Task: estimate the r²SCAN result for YBi3O6 (Fmm2).
Answer: ΔE_f -1.89 eV/atom

Q: What does vdW-DF3-opt2 give for HgW18S35 (P3m1, no. 156)?
A: The ΔE_f is -0.83 eV/atom.

Task: estimate the r²SCAN+rVV10 result for HgS3 (C2, no. 5).
Answer: ΔE_f -0.06 eV/atom

Q: What does r²SCAN+U give for Ca4Fe14O25 (R32, no. 155)?
A: The ΔE_f is -2.01 eV/atom.

Task: estimate the r²SCAN result for gallium antimonate (P21/c, no. 14).
Answer: ΔE_f -1.78 eV/atom

Task: estimate the r²SCAN+rVV10 result for thallous perrhenate (Pbcn, no. 60).
Answer: ΔE_f -1.63 eV/atom

Q: What does r²SCAN give for BaSrAlTaO6 (P63/mmc, no. 194)?
A: The ΔE_f is -3.30 eV/atom.

Task: estimate the optB86b-vdW result for Si2S3 (R-3, no. 148).
Answer: ΔE_f -0.58 eV/atom

Task: estimate the r²SCAN result for ZnAl4As4Se (R3m, no. 160).
Answer: ΔE_f -0.67 eV/atom

Q: What does HSE give for orthorhombic silver indium disulfide?
A: The ΔE_f is -0.56 eV/atom.

Task: estimate the r²SCAN+rVV10 result for titanium triselenide (P21/m, no. 11).
Answer: ΔE_f -0.97 eV/atom

Task: estimate the GGA-PBEsol result for TiSeS (Pnma, no. 62).
Answer: ΔE_f -1.24 eV/atom